{"compound": "In2Al2PSb3", "space_group": "R3m", "method": "GGA-PBE", "remark": "without LO-TO splitting", "maximum zone-center phonon frequency (no LO-TO splitting) [cm-1]": 397}
{"compound": "CaCO3", "space_group": "Pnma", "system": "on the lattice of PbCO3", "method": "GLLB-SC", "effective mass of electrons [m_e]": 1.39}
{"compound": "Ga₂InSb₃", "space_group": "#146", "method": "vdW-DF-C09", "volume [Å³ per atom]": 31.2}
{"compound": "N₃Sc₂Y", "space_group": "#164", "method": "PET-MAD-S 1.6+D3(BJ) (machine-learned potential)", "bulk modulus B [GPa]": 176}